DFT results

compound; symmetry; case; method; remark; result
orthorhombic Ga5N2P3(100) surface; Imm2; 3.6 Å film; r2SCAN+D3(BJ); -; surface energy 0.78 J m-2
Pd2Au5Ag2; C2/m; (001) surface, 8.1 Å film; HISS; doubtful: it includes the strain energy of another functional's geometry; surface energy 1.12 J m-2
W2V2S5Te3; P3m1; Nb substituting for W (next to 6 Te), 1 in 6; HSE06+D3(BJ); -; "DOS within ~0.4 eV of EF 0.209 states/eV per atom; spin polarisation near the Fermi level 6.61 %; M_tot per cell 6.048 μ_B; largest local spin magnetic moment μ_spin 1.163 μ_B"
rhombohedral B2NP(11-20) surface; R3m; 7.3 Å film; PET-MAD-S 1.6 (machine-learned potential); -; surface energy 0.49 J m-2
VSe2; -; I substituting for Se in a sheet, 12.5% I; PBEsol; -; "DOS within ~0.4 eV of EF 0.517 states/eV per atom; spin polarisation near the Fermi level -32.02 %; M_tot per cell 2.945 μ_B; largest local spin magnetic moment μ_spin 0.681 μ_B"
tetragonal InPd12Y3; P4/mmm; -; r²SCAN; -; "unit-cell edge length a 4.085 Å; lattice parameter c 16.19 Å"
V2MoCr; P4/mmm; -; r²SCAN; -; mean atomic volume 13.2 Å^3/atom
Cu3Au-type Ir3Nb; -; -; HSE06; -; DOS within ~0.4 eV of EF 0.251 states/eV per atom